Calculated properties

| Compound | System | Method | Remark | Reaction energy from separated reactants to separated products [eV] |
|---|---|---|---|---|
| Si DB with Si_2O backbonding near the Al2O3/Si(001) interface | 0.6 Å into the Si from interface 1, the upper (001) face of Si against Al2O3, total charge 0, reaction: Si-H + HCl → Si-Cl + H2 | r²SCAN+rVV10 | one path at one site in one model; not checked against measurements | -0.45 |
| Si dangling bond (two Si and one O back bonds) near the interface of HfO2 on Si(001) with a SiO2 interlayer | 0.6 Å into the Si from interface 1, the upper (001) face of Si against SiO2, total charge 0, reaction: Si• + H2 → Si-H + H | LC-ωPBE | one path at one site in one model; the same calculation in HSE06 missed its lab check | 0.89 |
| SiO2 on Si0.75Ge0.25(001) strained to Si | Si dangling bond (backed by two Si and one Ge, a centre of the Pb family) near the interface, 0.9 Å into the Si0.75Ge0.25 from interface 1, total charge 0, reaction: Si• + HF → Si-F + H | r²SCAN | one path at one site in one model; not checked against measurements | 0.25 |
| threefold-coordinated Ga atom with one dangling bond and three As neighbours, near the interface between HfO2 and GaAs(110) | 1.0 Å into the GaAs from interface 2, the lower (110) face of GaAs against HfO2, total charge 0, reaction: Ga• + HCl → Ga-Cl + H | r²SCAN+rVV10 | one path at one site in one model; not checked against measurements | 0.56 |
| near-interface indium dangling bond (backed by two phosphorus atoms and one oxygen atom) in a stack of Al2O3 on indium-terminated InP(001) | 0.5 Å into the InP from interface 1, the upper cation-terminated (001) face of InP against Al2O3, total charge 0, reaction: In• + H2 → In-H + H | r²SCAN+rVV10 | one path at one site in one model; not checked against measurements | 1.83 |
| a Si dangling bond (backed by two O and one Si) near the interface of SiO2 on Si(110) | 1.4 Å into the amorphous SiO2 from interface 1, total charge 0, reaction: Si• + H2 → Si-H + H | HISS | one path at one site in one model; the same calculation in HSE06 missed its lab check | 0.63 |
| As_2O≡Ga• defect near the interface of Al2O3 on cation-ended In0.5Ga0.5As(001) | 0.5 Å into the In0.5Ga0.5As from interface 1, the upper cation-terminated (001) face of In0.5Ga0.5As against Al2O3, total charge 0, reaction: Ga• + H2 → Ga-H + H | r²SCAN+rVV10 | one path at one site in one model; not checked against measurements | 1.53 |
| three-Ga-backed N dangling-bond trap near the Al2O3-on-GaN(0001) interface | 1.1 Å into the GaN from interface 2, the N face, (000-1), of GaN against Al2O3, total charge 0, reaction: N• + H2 → N-H + H | HISS | one path at one site in one model; the dangling bond's spin starts on another atom; not checked against measurements | -0.31 |
| a Si dangling bond (backed by three Si) near the interface of HfO2 on Si(001) | 0.6 Å into the Si from interface 1, the upper (001) face of Si against HfO2, total charge 0, reaction: Si• + HCl → Si-Cl + H | r²SCAN+rVV10 | one path at one site in one model; the bonds that change differ from those named; not checked against measurements | 1.17 |